Simulation summary

Calculations on BaSrRu2O6 (space group Fm-3m) with SevenNet-0 (machine-learned potential) (remark: without LO-TO splitting) yield a top zone-centre optical mode of 572 cm-1. With PET-MAD-S 1.6 (machine-learned potential), we obtain for tetragonal InBN2 (space group P-4m2, tetragonal) (remark: without LO-TO splitting) a top zone-centre optical mode of 903 cm-1.